First-principles data

RuLa₄Se₂S (P2/m)
functional: r2SCAN+rVV10
imaginary part of the interband dielectric function at 3 eV: 8.9
imaginary part of the interband dielectric function at 5 eV: 9.3

TaVCo2 (P4/mmm)
functional: r2SCAN
plasma energy ħω_p: 3.55 eV
RMS Fermi velocity: 3.79 ×10⁵ m/s
ρ_0 × λ: 16.3 ×10⁻¹⁶ Ω m²
lowest free-carrier plasma energy: 3.47 eV
maximum plasma energy ħω_p: 3.59 eV
resistivity–mean free path product along the best axis: 16.2 ×10⁻¹⁶ Ω m²

CoYTeO₆ (P-31c)
functional: HSE06
theoretical bandgap energy: 4.63 eV

ZrPdAgAl (F-43m)
functional: r2SCAN
nearest-neighbour bond length d(Pd–Al): 2.82 Å
nearest-neighbour bond length d(Zr–Ag): 2.82 Å
nearest-neighbour bond length d(Zr–Pd): 2.82 Å

C₁₂H₁₄N₂O₁₀U (P-1)
functional: r2SCAN+rVV10
incompressibility: 13 GPa

CoMnScB₂ (I-4m2)
functional: r2SCAN
principal EFG component V_zz at the B site: 0.37 ×10²¹ V/m²
EFG asymmetry parameter η at the B site: 0.33
magnitude of e²qQ/h at the B site: 0.365 MHz
maximum boron nuclear quadrupole resonance (NQR) frequency: 0.186 MHz

Au₅Mg₄Ca (P4/mmm)
functional: r2SCAN
remark: metallic, and in good metals electrons carry most of the heat
ratio of bulk to shear moduli (K/G): 2.80
P-wave velocity V_P: 3.50 km/s
shear wave velocity: 1.72 km/s
average sound velocity: 1.93 km/s
Debye characteristic temperature: 217 K
amorphous limit of the lattice thermal conductivity: 0.55 W/(m K)

GaAuMg (F-43m)
functional: r2SCAN
mean atoms-in-molecules (AIM) charge on Mg: 1.59 e
mean atoms-in-molecules (AIM) charge on Au: -1.81 e
mean atoms-in-molecules (AIM) charge on Ga: 0.21 e

KZn2(HPO4)(PO4) (P-1)
functional: r2SCAN
energy above the hull (EAH): 0.0 meV/atom
cohesive energy (E_coh): 4.69 eV atom⁻¹
calculated density: 3.00 g cm⁻³

CdS₆I₂ (C2/m)
functional: r2SCAN+rVV10
theoretical direct band gap: 2.05 eV
theoretical SOC-corrected band gap: 2.00 eV

CrSc₃Na₄Te₈ (R-3m)
functional: r2SCAN+rVV10
average volume per atom: 27.8 A^3/atom

IrMnZnO₆ (P-31c)
functional: r2SCAN+U shifted to the HSE06 gap
theoretical excess of the optical onset over the energy gap: 0.11 eV
threshold energy for direct absorption of 10 per micrometer: 1.77 eV
coefficient of direct absorption for 589 nm light: 27 per μm
η_max of an ideal 0.5 μm thick solar cell (direct transitions only): 26.3 %

NiSi₃P₂ (P1)
functional: r2SCAN
Fermi-level density of states: 0.033 per eV per atom

RuSnSbO₆ (P4₂nm)
functional: r2SCAN
Sb 5s orbital occupancy per atom: 0.8
DOS-weighted average of E − E_VBM over occupied Sb 5s states: -10.26 eV
Sb 5p orbital occupancy per atom: 1.1
DOS-weighted average of E − E_VBM over occupied Sb 5p states: -7.07 eV
O 2p orbital occupancy per atom: 5.0
DOS-weighted average of E − E_VBM over occupied O 2p states: -5.08 eV

GaScTeO₆ (P-31c)
functional: r2SCAN + SOC
hole-band spin splitting: 0.00 meV
valence-band spin-splitting strength α_v: 0.00 eV Å
SOC-induced conduction-band spin splitting: 0.00 meV
linear spin-splitting coefficient of the conduction band: 0.00 eV Å

C₁₈H₁₂ (P2₁/c)
functional: r2SCAN+rVV10 shifted to the HSE06 gap
static refractive index n(0): 2.10
ε_∞: 4.42
refractive index at 589 nm: 2.61
long-wavelength birefringence: 0.946
birefringence value (Δn) at λ = 589 nm: 1.919
threshold energy for direct absorption of 1 per micrometer: 2.35 eV

Ga₂CuSr (Cmcm)
functional: r2SCAN
unscreened free-electron (Drude) plasma energy: 4.84 eV
smallest eigenvalue of the unscreened plasma frequency tensor: 4.09 eV
lowest plasmon frequency: 12.14 eV
LSPR quality factor −ε′/ε″ (λ = 633 nm): 0.01
total solar absorptance of an opaque surface: 43 %
light transmittance τ_v of a 10 nm layer: 31 %

Ag₃Sc₂Ca (P4/mmm)
functional: r2SCAN
plasma energy ħω_p: 4.61 eV
RMS Fermi velocity: 4.95 ×10⁵ m/s
ρ_0 × λ: 12.3 ×10⁻¹⁶ Ω m²
lowest free-carrier plasma energy: 3.48 eV
maximum plasma energy ħω_p: 5.08 eV
resistivity–mean free path product along the best axis: 10.6 ×10⁻¹⁶ Ω m²

YPd5Ga (P4/mmm)
functional: r2SCAN
formation energy from the elements: -0.73 eV atom⁻¹

BiCa₄NTe (Cmcm)
functional: r2SCAN + SOC
r2SCAN-calculated gap including spin-orbit effects: 0.60 eV

Y6PSe2S3 (C2/m)
functional: r2SCAN
imaginary part of the interband dielectric function at 0.5 eV: 121
imaginary part of the interband dielectric function at 0.75 eV: 34
imaginary part of the interband dielectric function at 1 eV: 13
imaginary part of the interband dielectric function at 1.25 eV: 6.7
imaginary part of the interband dielectric function at 1.5 eV: 4.1
imaginary part of the interband dielectric function at 2 eV: 2.2

ZnCdPbO₄ (Imma)
functional: r2SCAN
electron effective mass m*: 0.19 m_0

Sr3RhTi2O9 (P-3m1)
functional: r2SCAN
incompressibility: 189 GPa

HgCa₂AsP (Cmc2₁)
functional: r2SCAN
P 3p orbital occupancy per atom: 4.7
DOS-weighted average of E − E_VBM over occupied P 3p states: -2.05 eV

SnSrO₂ (Pmmn)
functional: r2SCAN+rVV10
remark: elastically unstable
C44: 15.0 GPa
C55: -1.3 GPa
C66: 9.5 GPa

La2Rh5Sb2 (P4/mmm)
functional: r2SCAN
L*: 77
a* value: 2
color parameter b*: 3
CIELAB chroma C*: 4

Ag₂Pd₉Sb (P4/mmm)
functional: r2SCAN
Sb 5p orbital occupancy per atom: 3.0
occupied Sb 5p band centre relative to E_F: -4.99 eV

AuBiOS (P2₁)
functional: r2SCAN
energy above the hull (EAH): 83 meV/atom
cohesive energy (E_coh): 3.51 eV atom⁻¹
calculated density: 8.76 g cm⁻³
formation energy with SOC: -0.517 eV atom⁻¹

Pt₂Pd₈Te (C2/m)
functional: r2SCAN
volume-normalised absorption cross-section of a small spherical particle in water over 400–700 nm: 15 μm²/μm³
volume-normalised absorption cross-section of a small spherical particle in water over 700–1350 nm: 3.2 μm²/μm³

C₆H₁₄N₄O₆ (P2₁/c)
functional: r2SCAN+rVV10
nearest-neighbour bond length d(H–N): 1.01 Å
nearest-neighbour bond length d(H–O): 1.07 Å
nearest-neighbour bond length d(C–H): 1.09 Å
nearest-neighbour bond length d(C–O): 1.22 Å

CuBa₂LiAs₂ (P-6m2)
functional: r2SCAN+rVV10 shifted to the HSE06 gap
RI at 589 nm (polarization ⊥ c): 4.35
RI at 589 nm (along c): 3.81

InKO (C2/m)
functional: HSE06
theoretical bandgap energy: 0.87 eV